formula & symmetry & case & theory & remark & result \\
\hline
AgPd₂Sc₄ & R3̄m & - & PET-OMat-S (machine-learned potential) & without LO-TO splitting & highest-frequency Γ mode without LO–TO splitting 226 cm-1 \\
PdK₂F₄ & P4/mmm & neutral V_F defect, 28-atom supercell & DFT (PBEsol) & - & cell spin magnetic moment 1 μ_B; maximum local spin moment 0.524 μ_B \\